Calculated properties

compound  case  theory  remark  result
In-Ga-Zn oxide (amorphous, 3:1:2 metal atomic ratio)  In atom (neighbours O at 2.12, 2.12 and 2.16 Å; H at 2.25 Å; nearest metal In at 3.11 Å; 1.95 Å from the defect) with the most spin in its sphere at an O vacancy holding one H (charge 0; as H on metal; the missing O was bonded to 3 In; nearest metals In at 2.0 Å, In at 2.2 Å, In at 2.4 Å, Zn at 3.4 Å and Zn at 3.5 Å)  r2SCAN meta-GGA  a learned potential made the glass; it may ionize in a larger cell; this form is never the stable one in HSE06  s-orbital spin population in the atom's PAW sphere 0.209 electrons; p-electron spin moment of the atom within its PAW sphere 0.073 electrons; d-orbital spin population in the atom's PAW sphere -0.005 electrons
dissociation of adsorbed CH$_{3}$NCH into adsorbed CH$_{3}$N and CH on Si-terminated C49 TiSi$_{2}$(021) (lattice parameters a < c < b)  -  harmonic transition-state theory on RPBE//rev-vdW-DF2  -  log10 k$_{fwd}$ (s⁻¹) at 200 °C 3.7; log10 k$_{fwd}$ (s⁻¹) at 300 °C 5.3; log10 k$_{fwd}$ (s⁻¹) at 400 °C 6.4; log10(k$_{rev}$/s⁻¹) at 300 °C, per site at unit coverages -2.3
freestanding (110)-oriented tetragonal HfO$_{2}$ (P42/nmc) thin film with a thickness of 8 cation layers  2 O removed from each face of the 26 Å² slab cell with 2 F added for each one, indexed using cell edges of 3.6, 3.6 and 5.2 Å  r2SCAN+rVV10  not checked against measurements; it may have no barrier to the lower form; only metastable  CN_eff (cation layer 1 from the higher-E$_{vac}$ side) 6.9; CN_eff (cation layer 2 from the higher-E$_{vac}$ side) 6.8; CN_eff (cation layer 3 from the higher-E$_{vac}$ side) 6.8; CN_eff (cation layer 4 from the higher-E$_{vac}$ side) 6.7; CN_eff (cation layer 5 from the higher-E$_{vac}$ side) 6.8; CN_eff (cation layer 6 from the higher-E$_{vac}$ side) 6.8
the gas-phase reaction ZnEt2 + HF → ZnEtF + C2H6  -  transition-state theory on ωB97M(2)//PBE0-D3(BJ)  not checked against measurements; the barrier from the reactants' complex may be much higher  log10(k′/s⁻¹), with k′ the pseudo-first-order rate constant at 100 Pa co-reactant and 200 °C -1.1; log10(k′/s⁻¹), with k′ the pseudo-first-order rate constant at 100 Pa co-reactant and 300 °C -0.4; log10(k′/s⁻¹), with k′ the pseudo-first-order rate constant at 100 Pa co-reactant and 400 °C 0.1
thermal ALD of rhodium films on the (111) surface of rhodium from successive pulses of (η5-C5H5)Rh(CO)2, CH$_{3}$CH$_{2}$I and H$_{2}$  doses: 10 Pa for 2 s then 100 Pa for 10 s then 100 Pa for 10 s, with 5 s purges  a mean-field microkinetic model on rev-vdW-DF2 (worse than guessing on published processes)  this model missed its lab check; the model has no sink for the precursor's carbon, so any that stays limits growth; the precursor may go on decomposing, so the real window may end far lower; the film may be impure; the window has gaps  lower bound of the atomic layer deposition temperature window, scanned over 50–400 °C 100 °C
amorphous In-Ga-O with In:Ga = 1:2  O atom (bonded to 2 In and 2 Ga; 3.32 Å from the defect) at an O vacancy (charge +2; the missing O was bonded to 1 In and 2 Ga; nearest metals Ga at 2.1 Å, In at 2.1 Å, Ga at 2.2 Å, Ga at 2.6 Å and Ga at 3.4 Å)  r2SCAN meta-GGA  such values missed their lab check; a learned potential made the glass; includes a lasting rearrangement of the glass  ¹⁷O C_Q -3.62 MHz; η (EFG) 0.70
single Re atom on freestanding pristine monolayer PtS$_{2}$ in the 1T phase  transition-state structure for through-plane migration across the sheet  r2SCAN+rVV10  the spin state depends on the k-mesh  Hirshfeld-partitioned spin magnetization on Re 0.11 Bohr magnetons; total spin magnetic moment 1 Bohr magnetons
intermediate in the aqueous cleavage of the Ge-Cl bond of Ge(OH)3-Cl by HF2⁻  3 further explicit waters, etchant at 1 mol/L, associative path; at this point: adduct  ωB97M-V/SMD//B3LYP-D4  -  Ge(central)–Cl(leaving) Wiberg index 0.55; central Ge atomic charge (IAO) 1.66 e; q$_{IAO}$(leaving Cl) -0.55 e; Wiberg bond order of the new Ge–F bond 0.49
W-doped Ti(0001) (one substitutional W in the topmost layer)  -  BEEF-vdW on rescaled rev-vdW-DF2 geometries  the same calculation in rev-vdW-DF2 missed its lab check on pure metals; magnetic, but relaxed without spin  formation energy of substitutional W on the Ti site (referenced to the elemental solids) 0.65 eV
elementary step H$_{2}$O* + Cl* → HCl* + OH* on Al/Rh-terminated RhAl(110)  -  harmonic transition-state theory on RPBE//rev-vdW-DF2  -  log10 of the forward rate constant in site⁻¹ s⁻¹ at 200 °C and unit coverages 5.0; log10 of the forward rate constant in site⁻¹ s⁻¹ at 300 °C and unit coverages 6.5; log10 of the forward rate constant in site⁻¹ s⁻¹ at 400 °C and unit coverages 7.6; log10(k$_{rev}$/s⁻¹) at 300 °C, per site at unit coverages 11.7
gas-phase dissociative electron attachment e⁻ + SiMe(OMe) → SiMe + OCH3⁻  -  CCSD(T)//ωB97X-D3(BJ)  not checked against measurements  minimum energy thermochemically required for the reaction at 0 K 3.22 eV
Hf$_{2}$Si$_{2}$O$_{5}$N$_{2}$ glass  reaction Hf-N + NH3 → Hf-NH2 + H-N of one molecule with one Hf-N bond, lowest value found among bonds of this type  rev-vdW-DF2 on r2SCAN+rVV10 geometries  barely checked against measurements; a learned potential made the glass; probably about 0.2 eV too low, to judge by coupled cluster on molecules; the search is unsure in glasses with a metal; the attacked bond doesn't fully break; a higher saddle may lie on the way  transition state energy E$_{TS}$ (referenced to the free gas and pristine glass) -0.10 eV
the reaction Al(CH3)3* + TiI4* → Al(CH3)3I* + TiI3* on Al-terminated γ-TiAl(110)  -  RPBE//rev-vdW-DF2  this method puts whole depositions too far uphill; may include the slab's own magnetism; an adsorbed state has a lower form, perhaps behind a barrier  ΔE of reaction with adsorbates at infinite separation -1.01 eV
reduced-density amorphous InGaZnO$_{4}$ (ρ = 5.24 g cm⁻³)  In atom (neighbours O at 2.12, 2.12, 2.15, 2.16 and 2.23 Å; nearest metal Zn at 3.19 Å; 3.91 Å from the defect) at an O vacancy holding one H (charge 0; as H on metal; the missing O was bonded to 1 In and 2 Zn; nearest metals Zn at 1.8 Å, In at 1.9 Å, Zn at 2.1 Å, Zn at 2.5 Å and Zn at 3.2 Å)  HSE06 on r2SCAN geometries  a learned potential made the glass; this form is never the stable one in HSE06  s-orbital spin population in the atom's PAW sphere 0.002 electrons; p-electron spin moment of the atom within its PAW sphere 0.001 electrons; d-orbital spin population in the atom's PAW sphere 0.000 electrons
the gas-phase dissociative electron attachment e⁻ + C2F5CN → CF2CN + CF3⁻  parent molecule: pentafluoropropionitrile  PBE0-D3(BJ)//ωB97X-D3(BJ)  not checked against measurements  minimum energy thermochemically required for the reaction at 0 K 1.89 eV
neutral Mn atom interacting with a neutral Hf atom in vacuum  lowest-energy electronic solution found, interaction potential in units of the bare nucleus–nucleus Coulomb energy  scalar-relativistic r2SCAN  not checked against measurements  φ(r = 0.7 Å) 0.0175; φ(r = 0.8 Å) 0.0111; φ(r = 0.9 Å) 0.00707